DFT results

Formula  Space group  System  Method  D_calc [g/cm³]  E_coh per atom [eV atom⁻¹]
trigonal Sn29Si31Bi10  P3, #143  no spin  r2SCAN  5.20  3.69